Computed values

[r2SCAN] DyGa2Sn14(1 0 0) surface [#216] (remark: 4f levels left out): ionization energy = 4.5 eV
[r2SCAN+rVV10] Ag3S4Ta(0 0 1) surface [#121]: ionization energy = 6.0 eV